An F atom (in F5W; bonded to W; F-W 1.83 Å; one of 2 alike) of the adsorbed product of the step WF6 → WF5* + F* on 0.25 ML O(hcp)/Ru(0001)-(2×2) (coverage 0.99 per nm²) was studied in r2SCAN ΔSCF on r2SCAN+rVV10 geometries (remark: its lab check passed, but had no case like this; the product may have lower forms), where its F 1s core-level binding energy relative to E_F (calibrated against one experimental peak) equals 684.88 eV. An added F atom (bonded to 2 Hf at 2.13 to 2.17 Å with an angle of 101°; 1.2 Å into the amorphous HfO2 from the interface) at an O vacancy with added F (charge +1; 1.2 Å into the amorphous HfO2 from the interface) in a stack of a-HfO2 on a-SiO2 was studied in PBEsol ΔSCF on HSE06 geometries (remark: atoms' shifts narrowly missed their lab check; one small model of the interface; includes a wider rearrangement of the stack), where its XPS binding energy of F 1s from the valence-band edge of amorphous HfO2, with single-line calibration to experiment equals 684.02 eV. An F atom (bonded to Cl) of intact adsorbed ClF3 on (0001) face of wurtzite-structure ZnO after hydroxylation, carrying 5.6 OH bridges per nm² (coverage 0.92 per nm²) was studied in HSE06 ΔSCF on r2SCAN+rVV10 geometries (remark: its lab check passed, but had no case like this; the slab has an unscreened polarization field; partly dissociated, with a bond stretched by over 18%; the slab's own field lowers the top's lines by roughly 0.2 eV against the substrate's; at best metastable, as a reacted form is lower; a bond of the surface opens; less sure, as electrons probably drifted into a level that the hole pulls down), where its E_B(F 1s) (adsorbate-free surface E_vac = 0, calibrated to one experimental line) equals 688.50 eV. An F atom (bonded to N; one of 3 alike) of intact adsorbed NF3 on monoclinic ZrO2(-111) hydroxylated to 4.5 bridged OH groups/nm² (coverage 0.75 per nm²) was studied in r2SCAN ΔSCF on r2SCAN+rVV10 geometries (remark: its lab check passed, but had no case like this; at best metastable, as a reacted form is lower; less sure, as electrons probably drifted into a level that the hole pulls down), where its E_B(F 1s) (adsorbate-free surface E_vac = 0, calibrated to one experimental line) equals 693.26 eV. Within HSE06 ΔSCF on r2SCAN+rVV10 geometries, an F atom (bonded to B) of intact adsorbed BF3 on aminated monoclinic HfO2(001), with 3.8 bridging NH2 and 3.8 bridging OH per nm² (coverage 0.95 per nm²) (remark: its lab check passed, but had no case like this; the surface is metastable, as it has a lower form) is found to have an E_B(F 1s) (adsorbate-free surface E_vac = 0, calibrated to one experimental line) of 690.41 eV. Within HSE06 ΔSCF on r2SCAN+rVV10 geometries, an F atom (in CF; bonded to C) of reacted CF2 (split into CF (on Al and O) and F (on Al)) on pristine am-Al2O3 surface (coverage 0.90 per nm²) (remark: its lab check passed, but had no case like this; one small patch, and a learned potential made the glass; other products may be lower) is found to have an E_B(F 1s) (adsorbate-free surface E_vac = 0, calibrated to one experimental line) of 693.32 eV. Within PBEsol ΔSCF on r2SCAN+rVV10 geometries, an F atom (in F5Mo; bonded to Mo; F-Mo 1.85 Å; one of 2 alike) of reacted MoF6 (split into F5Mo (on O and W) and F (on W)) on W(110) surface with a 1/2 ML (2×1) oxygen overlayer in threefold sites (coverage 0.88 per nm²) (remark: its lab check passed, but had no case like this; other products may be lower) is found to have a F 1s core-level binding energy relative to E_F (calibrated against one experimental peak) of 683.84 eV. Within r2SCAN ΔSCF on r2SCAN+rVV10 geometries, an F atom (bonded to Mo; F-Mo 1.82 Å; one of 2 alike) of intact adsorbed MoF6 on bare, unpassivated (10-10) GaN (coverage 1.01 per nm²) (remark: its lab check passed, but had no case like this; less sure, as electrons probably drifted into a level that the hole pulls down) is found to have an E_B(F 1s) (adsorbate-free surface E_vac = 0, calibrated to one experimental line) of 689.95 eV. An added F atom (bonded to 1 Zn at 2.02 Å and 1 In at 2.12 Å with an angle of 100°; 6.0 Å into the amorphous InGaZnO4 from the interface) at an O vacancy with added F (charge +1; 6.0 Å into the amorphous InGaZnO4 from the interface) in a stack of amorphous Al2O3 on amorphous InGaZnO4 was studied in r2SCAN ΔSCF on HSE06 geometries (remark: atoms' shifts narrowly missed their lab check; one small model of the interface; includes a wider rearrangement of the stack), where its XPS binding energy of F 1s from the valence-band edge of amorphous InGaZnO4, with single-line calibration to experiment equals 683.33 eV. An F atom (in CF; bonded to C) of reacted CF2 (split into CF (on Co) and F (on Co)) on pristine Co(0001) (coverage 1.19 per nm²) was studied in r2SCAN ΔSCF on r2SCAN+rVV10 geometries (remark: its lab check passed, but had no case like this; other products may be lower), where its F 1s core-level binding energy relative to E_F (calibrated against one experimental peak) equals 685.89 eV. An F atom (in FN; bonded to N) of reacted NF3 (split into FN (on As and Ga) and 2 × F (on Ga)) on bare GaAs(110) (coverage 0.74 per nm²) was studied in PBEsol ΔSCF on r2SCAN+rVV10 geometries (remark: its lab check passed, but had no case like this; other products may be lower; less sure, as electrons probably drifted into a level that the hole pulls down), where its E_B(F 1s) (adsorbate-free surface E_vac = 0, calibrated to one experimental line) equals 690.01 eV. Within HSE06 ΔSCF on r2SCAN+rVV10 geometries, a surface F atom (bonded to Al; 0.1 Å below the adsorbate-free surface's top heavy atom; one of 3 alike) beside reacted HBr (split into Br (on Al) and H (on F)) on F/AlN(0001) at θ = 0.75 F per surface Al (coverage 1.00 per nm²) (remark: its lab check passed, but had no case like this; the slab has an unscreened polarization field; the slab's own field lowers the top's lines by roughly 0.55 eV against the substrate's; other products may be lower) is found to have an E_B(F 1s) (adsorbate-free surface E_vac = 0, calibrated to one experimental line) of 690.41 eV. An F atom (bonded to Si; one of 2 alike) of intact adsorbed SiF4 on clean anatase-TiO2(101) slab (coverage 0.86 per nm²) was studied in r2SCAN ΔSCF on r2SCAN+rVV10 geometries (remark: its lab check passed, but had no case like this; at best metastable, as a reacted form is lower), where its E_B(F 1s) (adsorbate-free surface E_vac = 0, calibrated to one experimental line) equals 691.54 eV. Within PBEsol ΔSCF on r2SCAN+rVV10 geometries, an F atom (bonded to 2 In of the surface) of reacted F2 (split into 2 × F (on In)) on pristine bixbyite-type In2O3(111) (coverage 0.56 per nm²) (remark: its lab check passed, but had no case like this; other products may be lower) is found to have an E_B(F 1s) (adsorbate-free surface E_vac = 0, calibrated to one experimental line) of 688.82 eV. Within PBEsol ΔSCF on r2SCAN+rVV10 geometries, a surface F atom (bonded to Hf of the adsorbate; accepting 2 H bonds from N; 0.7 Å above the adsorbate-free surface's top heavy atom) beside reacted HfCp2Me2 (split into C11H13FHf (with F from the slab, with no bond to the surface) and CH3 (on Si)) on (0001) face of beta-Si3N4 with surface densities of 6.0 nm⁻² F and 6.0 nm⁻² NH (coverage 0.67 per nm²) (remark: its lab check passed, but had no case like this; other products may be lower) is found to have an E_B(F 1s) (adsorbate-free surface E_vac = 0, calibrated to one experimental line) of 689.82 eV. Within HSE06 ΔSCF on r2SCAN+rVV10 geometries, an F atom (in F2N; bonded to N; one of 2 alike) of reacted NF3 (split into F2N (on Ge) and F (on Ge)) on (2×1)-reconstructed Ge(100) surface with each dimer atom capped by one H (coverage 0.78 per nm²) (remark: other products may be lower; less sure, as electrons probably drifted into a level that the hole pulls down) is found to have an E_B(F 1s) (adsorbate-free surface E_vac = 0, calibrated to one experimental line) of 690.31 eV.